Computed values

formula	space group	method	conduction-band effective mass [mₑ]
BaScAgTe3	Cmcm	r2SCAN+D3(BJ)-ATM	0.68